* AlGa2B3N3As3 (space group P-62m, #189): MACE-MPA-0+D3(BJ) (machine-learned potential) (remark: doubtful: the cell and its end members may not have kept one structure) ΔH_mix relative to GaBNAs (P-6m2) and AlBNAs (P-6m2) -1.739 meV atom⁻¹